First-principles data

With r²SCAN ΔSCF, we obtain for a defect pair of a missing oxygen atom and a fluorine substitutional on oxygen in zircon-type HfSiO4 (charge -1, atom: Hf with 6 O at 2.09 to 2.31 Å and 1 F at 2.21 Å, 2.2 Å from the defect) (remark: such values missed their lab check, which had only other elements; the frozen core may make Hf's shifts 10 to 20% too large) a core-level Hf 4f binding-energy shift (relative to the perfect crystal) of -1.04 eV, an initial-state part of the Hf 4f shift (relative to the perfect crystal) of -0.43 eV and a final-state (screening) part of the Hf 4f shift (relative to the perfect crystal) of -0.61 eV.